Computed values

According to r²SCAN on HSE06 geometries, the Ca_Ga–Ca_Ga pair in GaN (gallium nitride) (charge -1, spin 1/2, about Cs symmetry, nucleus: Ca with 4 N at 2.20 to 2.24 Å, part of the defect, 2.24 Å from the atom with the most spin) (remark: the isotropic part lacks core polarization) has an isotropic ⁴³Ca hyperfine coupling a of -11.4 MHz and an axial ⁴³Ca hyperfine coupling b (A∥ = a + 2b) of -6.00 MHz.

According to PBEsol on HSE06 geometries, the Zr_Al–Ca_Al pair in corundum (aluminum oxide) (charge -1, spin 1/2, about C3 symmetry, nucleus: Ca with 6 O at 2.09 to 2.29 Å, part of the defect, 2.84 Å from the atom with the most spin) (remark: the isotropic part lacks core polarization) has an isotropic ⁴³Ca hyperfine coupling a of -4.87 MHz and an axial ⁴³Ca hyperfine coupling b (A∥ = a + 2b) of -0.71 MHz.